| formula | system | theory | remark | result |
|---|---|---|---|---|
| substrate-free HfO2 film 5 cation layers thick, cut parallel to the (111) plane of the non-polar Pbcn crystal | indexing cell 4.9 × 5.7 × 5.2 Å, biaxial strain: +3%, adsorbates: none | PBEsol on r2SCAN+rVV10 geometries | not checked against measurements | surface energy (mean of both faces, relative to the equally strained crystal) 1.35 J/m2; energy relative to the bulk monoclinic (P21/c) phase without strain 625.0 meV per cation; energy of the equally strained crystal that it was cut from relative to the bulk monoclinic (P21/c) phase without strain 195.9 meV per cation; magnitude of the difference between its faces' vacuum levels 0.00 eV |
| a free-standing (100) film of 6 cation layers cut from monoclinic (P21/c) Hf0.5Zr0.5O2 | Hf and Zr in alternate planes, with 1 × (O added as a peroxide) on each face per 27 Å² cell | LDA on r2SCAN+rVV10 geometries | not checked against measurements | surface energy (mean of both faces, relative to the crystal and free O2 at 0 K) 1.93 J/m2; energy relative to the bulk monoclinic (P21/c) phase and free O2 at 0 K 552.2 meV per cation; energy change from the bare film (per O added as a peroxide, taking up O2, negative if favorable) 0.030 eV; magnitude of the difference between its faces' vacuum levels 0.87 eV |
| substrate-free ZrO2 film 8 cation layers thick, cut parallel to the (011) plane of the monoclinic P21/c crystal | after adsorption of 1 HCl per 38 Å² on each of the two surfaces | LDA on r2SCAN+rVV10 geometries | not checked against measurements | surface energy (mean of both faces, relative to the crystal and free HCl at 0 K) 0.54 J/m2; energy relative to the bulk monoclinic (P21/c) phase and free HCl at 0 K 159.9 meV per cation; energy change from the bare film (per HCl taken up, negative if favorable) -2.720 eV |